Simulation summary

formula & case & functional & remark & C_Q(⁷¹Ga) [MHz] & electric-field-gradient (EFG) asymmetry η \\
\hline
low-density a-InGaZnO$_4$ (ρ = 5.53 g/cm³) & Ga atom (bonded to 4 O; 2.41 Å from the defect) at interstitial H (charge -1; as a hydroxyl; nearest metals Ga at 2.4 Å, In at 2.6 Å, In at 2.7 Å, Ga at 2.7 Å and Ga at 2.9 Å) & r2SCAN & such values missed their lab check; a learned potential made the glass; metals trap two of the electrons, and in HSE06 such forms are almost never as stable as charge +1 & 16.8 & 0.73 \\